HfZrN2 (space group P4/mmm), Pb substituting for Zr, under +1% of biaxial strain in the (001) plane, 6.25% Pb; PBEsol; density of electronic states g(E) within roughly 0.4 eV on either side of the Fermi level: 0.322 states/eV per atom
Ni2CuAl3 (space group Cmmm); PBEsol; density of electronic states g(E) within roughly 0.2 eV on either side of the Fermi level: 0.269 states/eV per atom
lonsdaleite (carbon), (0001) slab, film thickness: 12.5 Å, termination: H; PBEsol; surface formation energy with respect to the bulk and H₂ molecules: -0.981 J/m²
ordered Si₁.₅Ge₀.₅C(100) surface (space group Imm2), 4.7 Å thick film; PBE; workfunction: 5.26 eV